Calculations on a 4-atom Sb nanocluster on a bare rutile TiO₂(110) support (lowest heaped or upright form) with r²SCAN+rVV10 (remark: depends on the slab's thickness) yield a shortest Sb-Sb distance in the cluster of 2.80 Å, a distance to the nearest surface Ti atom of 3.36 Å, a net Bader charge of the cluster of 0.18 e, a Hirshfeld-partitioned net spin moment on the supported cluster of 0.0 Bohr magnetons and an adhesion energy relative to the free cluster frozen in its supported geometry (positive = bound) of 0.85 eV.